Simulation summary

We ran CCSD(T)//ωB97X-D3(BJ) on the gas-phase dissociative ionization e⁻ + Mg(NHMe)(NEtMe) → Mg(NHMe) + NEtMe⁺ (rearranged) + 2 e⁻ (remark: not checked against measurements) and found that its thermochemical threshold at 0 K is 8.27 eV.